Formula	Space group	Case	Theory	Ionization potential (IP) [eV]
Ta$_{3}$LaO$_{9}$	Pnma, #62	(010) facet, outermost layer a half layer of LaO$_{3}$, subsurface 2 O, from the bulk band edges	HSE	7.32
C4H3KN2O4	C2/c	(100) surface, ending in 4 N over OH, from the bulk band edges	r2SCAN+rVV10	6.56
CoBaF$_{4}$	Cc, #9	(110) facet, outermost layer F, subsurface Ba and F, from the bulk band edges	r2SCAN+U	5.04
β-FeP$_{4}$	C2/c, #15	(131) facet, outermost layer P, subsurface P and Fe, from the bulk band edges	r²SCAN	5.47
Fe$_{7}$Ca$_{2}$O$_{11}$	C2/m, #12	(11$\bar{1}$) facet, outermost layer O, subsurface FeO, from the bulk band edges	r²SCAN	4.96
MoNaSbO$_{5}$	P2$_{1}$/c, #14	(110) facet, outermost layer Na, subsurface O, from the bulk band edges	r²SCAN	6.23
MgV4O10·4H2O	P-1	(010) surface, ending in O over O and H, from the bulk band edges	HSE	7.03
BiSeBr	Pnma, #62	(001) facet, outermost layer Br, subsurface Bi, from the bulk band edges	HSE	6.95
CsV3O6(SeO3)2	P63	(10-10) surface, ending in O over half a plane of O, half a plane of O and CsVSe, from the bulk band edges	r²SCAN	7.92
ordered Mg$_{0.75}$Zn$_{0.25}$O	Pm$\bar{3}$m, #221	(310) facet, outermost layer Mg$_{2}$O$_{2}$, subsurface MgZnO$_{2}$, from the bulk band edges	r²SCAN	4.48
YCo3O6	C2/m	(010) surface, ending in CoO2 over YCoO2, from the bulk band edges	r2SCAN+U	6.58
BaZnSiO4	P63	(11-20) surface, ending in half a plane of Ba over O, from the bulk band edges	r²SCAN	5.15